HSE06 hybrid DFT run on Hf3MoN4 in I4/mmm finished: mean atomic volume = 11 A^3/atom